Calculated properties

compound	system	theory	remark	quadrupole coupling C_Q of ¹⁷O [MHz]
a-InGaZnO4 (low density, 5.53 g/cc)	O atom (bonded to 3 In and 1 Zn at 2.06 to 2.20 Å), defect-free, quenched sample 8	HSE06 on r2SCAN geometries	such values missed their lab check; a learned potential made the glass	-2.15